{"formula": "Sr3TiNb4O15", "sg": "P4bm", "xc": "r2SCAN", "formation energy per atom [eV/atom]": -3.2}
{"formula": "NaPF6", "sg": "R-3, No. 148", "xc": "r2SCAN+rVV10", "formation energy per atom [eV/atom]": -3.0}
{"formula": "LiZnGaO3", "sg": "Cmc21", "xc": "HSE06", "formation energy per atom [eV/atom]": -1.9}
{"formula": "ZnMg3Sr", "sg": "P4/nmm, No. 129", "xc": "PBEsol", "formation energy per atom [eV/atom]": -0.1}
{"formula": "AlScBr6", "sg": "C2, No. 5", "xc": "r2SCAN", "formation energy per atom [eV/atom]": -1.6}
{"formula": "MoNa2O3S", "sg": "P2_1/m, No. 11", "xc": "r2SCAN+rVV10", "formation energy per atom [eV/atom]": -1.9}
{"formula": "LiSr2Zn2Ga", "sg": "P-6m2", "xc": "r2SCAN", "formation energy per atom [eV/atom]": -0.2}
{"formula": "PtLi2N", "sg": "P-3m1, No. 164", "xc": "r2SCAN", "formation energy per atom [eV/atom]": -0.4}